Q: What does rev-vdW-DF2 give for a (110)-oriented slab of WVNbTa (ca. 11 Å thick, outermost niobium exchanged for hafnium)?
A: The DOS within ~0.2 eV of E<sub>F</sub> is 1.296 states/eV per atom.

Task: estimate the DFT (LDA) result for the (100) surface plane of monoclinic Co<sub>7</sub>V<sub>3</sub> in #12 (slab thickness = 6.2 Å) (remark: doubtful).
Answer: work function 3.80 eV

Task: estimate the DFT (r2SCAN) result for a neutral In-on-Ni antisite in MgRhNiIn in F-43m (32-atom cell).
Answer: DOS within ~0.4 eV of E<sub>F</sub> 0.455 states/eV per atom

Q: What does DFT (PBEsol) give for a neutral vacancy on the Mg sublattice in cubic AlScYMg in #216 (32-atom supercell, referenced to the pure elements)?
A: The energy of formation is 0.88 eV.